DFT results

r2SCAN+U run on Li1 O6 Tc2 V1 (R3) finished: calculated minimum direct energy gap = 1.05 eV
r2SCAN+rVV10 run on Cs1 Hg1 Li1 S2 (Cmme) finished: calculated minimum direct energy gap = 3.09 eV
HSE06 run on RbLuW2O8 (I-4) finished: calculated minimum direct energy gap = 5.12 eV, density ρ = 7.40 g/cm³, decomposition energy ΔEd (compound minus competing phases) = 134 meV per atom
HSE06 run on Ba1 Cu1 Nb1 Se4 (I4̄) finished: calculated minimum direct energy gap = 2.47 eV
HSE06 run on Ba2 Se3 Tl2 (R3̄m) finished: calculated minimum direct energy gap = 2.35 eV
HSE06 run on Ag3 F8 (P1̄) finished: calculated minimum direct energy gap = 2.26 eV
HSE06 run on rubidium hydroxide (RbOH) (P4mm) finished: calculated minimum direct energy gap = 5.65 eV
HSE06 run on Ge3 I5 Sb1 (P3m1) finished: calculated minimum direct energy gap = 1.42 eV